Computed values

| Formula | Symmetry | Method | Result |
|---|---|---|---|
| monoclinic CeKP4O12 | P21/c | r2SCAN+U | ΔE to next VB (same spin) 0.00 eV; absolute energy difference between the majority- and minority-spin VBMs 2.80 eV |
| tetragonal ZrYGe | P4/nmm | DFT-r2SCAN | Y 4d orbital occupancy per atom 1.9; occupied Y 4d band center relative to the Fermi level -1.88 eV; Zr 4d orbital occupancy per atom 3.1; occupied Zr 4d band center relative to the Fermi level -1.42 eV; Ge 4s orbital occupancy per atom 1.4; occupied Ge 4s band center relative to the Fermi level -8.48 eV |
| triclinic Hg2BaLiF8 | P-1 | DFT-r2SCAN | magnetic polarization J 0.062 T; degree of spin polarisation at the Fermi energy -100 % |
| orthorhombic Ga3NiCa4 | Pmm2 | DFT-r2SCAN | Im ε_inter at ħω = 3 eV 7.0; Im ε_inter at ħω = 5 eV 4.6 |
| hexagonal Tb5Si3B | P63/mcm | DFT-r2SCAN | Im ε_inter at ħω = 3 eV 12; Im ε_inter at ħω = 5 eV 10 |
| monoclinic AgCoLa4 | C2/c | DFT-r2SCAN | calculated bandgap energy 0.00 eV |
| SrMgGa | C2/m | DFT-r2SCAN | spectral width of the hyperbolic regime 0.00 eV; average interband contribution to Im(ε) in the 800–2500 nm range 25 |
| rhombohedral Ga2Pt3Mg2 | R-3m | DFT-r2SCAN | electronic density of states at the Fermi level N(EF) 0.20 per eV per atom |
| tetragonal PtIr2Nb | P4/mmm | DFT-r2SCAN | mean atomic volume 15.1 Å³ per atom |
| orthorhombic TiMnZnS4 | Imma | DFT-r2SCAN | Bader volume averaged over Zn sites 13.4 Å^3; Bader volume averaged over Mn sites 10.6 Å^3; Bader volume averaged over Ti sites 9.1 Å^3; Bader volume averaged over S sites 24.8 Å^3 |
| orthorhombic La4SbTeSe2 | Imma | r2SCAN+rVV10 | lanthanum 5d density of states at the Fermi energy per eV per lanthanum atom 0.71; lanthanum 4f density of states at the Fermi energy per eV per lanthanum atom 0.16; antimony 5s density of states at the Fermi energy per eV per antimony atom 0.002; antimony 5p density of states at the Fermi energy per eV per antimony atom 0.11; tellurium 5s density of states at the Fermi energy per eV per tellurium atom 0.002; tellurium 5p density of states at the Fermi energy per eV per tellurium atom 0.075 |
| triclinic C22H16F6N4O8S2U | P-1 | r2SCAN+rVV10 | N 2p orbital occupancy per atom 3.5; centroid of the occupied N 2p PDOS (E_VBM = 0) -4.05 eV; H 1s orbital occupancy per atom 0.7; centroid of the occupied H 1s PDOS (E_VBM = 0) -5.73 eV; U 6d orbital occupancy per atom 1.8; centroid of the occupied U 6d PDOS (E_VBM = 0) -3.67 eV |
| CeRhSn | P-62m | DFT-r2SCAN | largest magnetic moment from the spin density integrated over an atomic sphere 0.74 Bohr magnetons |
| orthorhombic IrMg2Y | Cmcm | DFT-r2SCAN | electronic density of states at the Fermi level N(EF) 0.56 per eV per atom |
| C11H17NO3S | P-1 | r2SCAN+rVV10 | CBM effective mass 24.00 m0 |
| cubic AuPtNb6 | Pm-3 | DFT-r2SCAN | Bader volume averaged over Nb sites 15.7 Å^3; Bader volume averaged over Pt sites 23.2 Å^3; Bader volume averaged over Au sites 22.8 Å^3 |
| SrPd2Ga2 | P4/nmm | DFT-r2SCAN | Im ε_inter at ħω = 0.5 eV 95; Im ε_inter at ħω = 0.75 eV 64; Im ε_inter at ħω = 1 eV 34; Im ε_inter at ħω = 1.25 eV 25; Im ε_inter at ħω = 1.5 eV 20; Im ε_inter at ħω = 2 eV 8.9 |
| tetragonal UCs2TeI5 | I4mm | r2SCAN+U | magnitude of the spin contribution to the uranium magnetic moment in the presence of SOC 1.61 Bohr magnetons; magnitude of the spin contribution to the tellurium magnetic moment in the presence of SOC 0.18 Bohr magnetons |
| hexagonal InCdMg6 | P-6m2 | DFT-r2SCAN | Bader volume averaged over Mg sites 10.4 Å^3; Bader volume averaged over Cd sites 55.5 Å^3; Bader volume averaged over In sites 56.5 Å^3 |
| tetragonal CrCoNiO4 | P4122 | r2SCAN+U | energy above the convex hull 22 meV/atom; crystal density 5.50 g/cm3 |
| tetragonal Cs5HBr4 | I4/mmm | DFT-HSE06 | calculated minimum direct band gap 3.97 eV; calculated band gap including spin-orbit coupling 3.82 eV |
| monoclinic NbMnTlTe3 | P21/m | r2SCAN+rVV10 | main component Vzz of the EFG tensor at Nb -4.66 ×10²¹ V/m²; EFG asymmetry parameter η at the Nb site 0.55; Nb NQCC (absolute value) 36.1 MHz; frequency of the uppermost Nb NQR line 5.87 MHz |
| triclinic C10H7Fe2NO7Se2 | P-1 | r2SCAN+rVV10 | mean atomic volume 12.7 Å³ per atom |
| KHgIBr2 | P21/m | r2SCAN+rVV10 | I NQCC (absolute value) 1022 MHz; frequency of the uppermost I NQR line 306 MHz |
| triclinic C15H17BrO3S | P-1 | r2SCAN+rVV10 | Br NQCC (absolute value) 548 MHz; frequency of the uppermost Br NQR line 274 MHz |
| hexagonal AuV4C2S | P-6m2 | DFT-r2SCAN | S 3p orbital occupancy per atom 4.5; occupied S 3p band center relative to the Fermi level -5.93 eV |
| tetragonal Ru5Sc2B2Sb | P4/mbm | DFT-r2SCAN | Sb 5s orbital occupancy per atom 1.4; occupied Sb 5s band center relative to the Fermi level -10.84 eV; Sb 5p orbital occupancy per atom 3.2; occupied Sb 5p band center relative to the Fermi level -4.62 eV |
| orthorhombic Gd3O4Br | Cmcm | DFT-r2SCAN | avg. Bader charge (Gd) 2.12 e; avg. Bader charge (O) -1.39 e; avg. Bader charge (Br) -0.80 e |
| triclinic VK2Se3 | P-1 | r2SCAN+rVV10 | formation energy -1.22 eV atom⁻¹ |
| tetragonal Pd9HfLa2 | P4/mmm | DFT-r2SCAN | real part of the dielectric constant at a wavelength of 633 nm 27; imaginary dielectric function ε2(633 nm) 24 |
| triclinic C10H12S4 | P-1 | r2SCAN+rVV10 | minimum carbon–hydrogen bond distance d_min 1.09 Å; minimum C–C interatomic distance 1.34 Å; minimum carbon–sulfur bond distance d_min 1.74 Å |
| Y2ScVO6 | R3 | r2SCAN+U shifted to the HSE06 gap | absorption threshold for vertical transitions at α = 1 μm⁻¹ 3.18 eV; calculated absorption threshold measured from the band-gap energy 0.09 eV; absorption threshold for vertical transitions at α = 10 μm⁻¹ 5.31 eV; α_dir(589 nm) 0.00 per μm; ideal solar cell efficiency for a 0.5 μm thick absorber with direct absorption only 1.1 % |